DFT results

Q: What does RPBE give for Y transport along the Σ11 (113)/[1-10] symmetric tilt grain boundary in face-centred cubic Ir (remark: the same calculation in r2SCAN missed its lab check)?
A: The E_m(Y_Ir–V_Ir) along [1-10] is 3.28 eV and the E_m(Y_Ir–V_Ir) along [33-2] is 3.88 eV.